Simulation summary

Within DFT (r2SCAN), IrMg$_2$Sc$_3$ (space group #65) is found to have a formation enthalpy of -0.44 eV atom⁻¹.
La2Ir2Al (space group Cmce) was studied in DFT (r2SCAN), where its average Bader volume of La equals 21.8 Å3, its average Bader volume of Ir equals 28.7 Å3 and its average Bader volume of Al equals 10.7 Å3.
Within DFT (r2SCAN), Pd2AgAl (space group P4/mmm) is found to have a bulk elastic modulus of 147 GPa.
ZnPd$_3$Sb (space group #11) was studied in DFT (r2SCAN), where its Pd 4d electron count per atom (filled states) equals 9.4, its Pd 4d-band center vs. E$_F$ (occupied states) equals -3.16 eV, its Zn 3d electron count per atom (filled states) equals 10, its Zn 3d-band center vs. E$_F$ (occupied states) equals -7.57 eV, its Sb 5s electron count per atom (filled states) equals 1.6 and its Sb 5s-band center vs. E$_F$ (occupied states) equals -10.16 eV.